| Compound | Symmetry | Functional | Reuss bulk modulus at 300 K by r2SCAN [GPa] | experiment |
|---|---|---|---|---|
| tetragonal Al2NiMn | I4/mmm, No. 139 | r2SCAN, Reuss's bound at 300 K | 114.1 | - |
| trigonal Pd5Ru7As36 | P-3, No. 147 | r2SCAN, Reuss's bound at 300 K | 116.4 | - |
| hexagonal Be15Pd2Li | P-6m2, No. 187 | r2SCAN, Reuss's bound at 300 K | 118.4 | - |
| AuScO2 | R-3m | r2SCAN, Reuss's bound at 300 K | 137.9 | - |
| orthorhombic MgYO | Cmce, No. 64 | r2SCAN, Reuss's bound at 300 K | 54.0 | - |
| cubic NiMg | Pm-3m, No. 221 | r2SCAN, Reuss's bound at 300 K | 89.8 | - |
| orthorhombic CaB2C14 | Cmmm, No. 65 | r2SCAN, Reuss's bound at 300 K | 52.4 | - |
| tungstenite (tungsten disulfide) | P63/mmc, No. 194 | r2SCAN+rVV10, Reuss's bound at 300 K | 32.7 | bulk modulus 61 GPa |